r2SCAN ΔSCF on r2SCAN+rVV10 geometries predicts that a surface Ti atom (bonded to 5 O, and to O of the adsorbate; 2.6 Å below the adsorbate-free surface's top heavy atom) beside intact adsorbed MeOH on chlorinated rutile TiO2(110), with 2.6 terminal Cl and 2.6 bridging Cl per nm² (coverage 0.87 per nm²) (remark: its lab check passed, but had no case like this; the substrate's Ti line converged slowly; less sure for a transition metal in a compound) has an initial-state component of the Ti 2p3/2 binding energy shift with respect to the substrate line of 0.06 eV.